Within r2SCAN shifted to the HSE06 gap, α-Li₃AlH₆ is found to have a threshold energy for direct absorption of 1 per micrometer of 4.99 eV, a calculated offset of the absorption onset above the band gap of 0.29 eV, a threshold energy for direct absorption of 10 per micrometer of 5.34 eV, a direct optical absorption coefficient α at λ = 589 nm of 0.00 per μm and a maximum theoretical PV efficiency for a 0.5-micrometer-thick absorber (direct absorption only) of 0.0 %.
MnGe₂F₆ (No. 15) was studied in r2SCAN+U+rVV10, where its absolute value of eQV_zz/h at the germanium nucleus equals 90.5 MHz and its highest Ge NQR frequency equals 15.1 MHz.
Within r2SCAN, Sc₂NiAs₂ (No. 194) is found to have a ρ of 5.58 g/cm^3.
C₁₄H₈CdN₄O₄ (No. 14) was studied in r2SCAN+rVV10, where its minimum carbon–hydrogen bond distance d_min equals 1.08 angstrom, its minimum carbon–oxygen bond distance d_min equals 1.25 angstrom, its minimum carbon–nitrogen bond distance d_min equals 1.32 angstrom, its smallest carbon–carbon separation d_min equals 1.36 angstrom and its minimum cadmium–oxygen bond distance d_min equals 2.28 angstrom.